First-principles data

WNiB2 (Pnma) (temperature: 300) was studied in PET-OMAD, anharmonic (SCPH), on a structure that the potential relaxed and DFT didn't, where its lowest static frequency in the superlattice at 300 K by SCPH in a learned potential equals 58 cm⁻¹, its static frequency of the softest mode that doubles the cell at 300 K by SCPH in a learned potential equals 58 cm⁻¹, its anharmonicity σ, with zero-point motion, at 300 K by SCPH in a learned potential equals 0.21, its vibrational free energy at 300 K by SCPH in a learned potential equals 47.3 meV per atom, its temperature from which it is stable by SCPH in a learned potential equals 0.0 K and its anharmonicity σ, without zero-point motion, at 300 K by SCPH in a learned potential equals 0.20.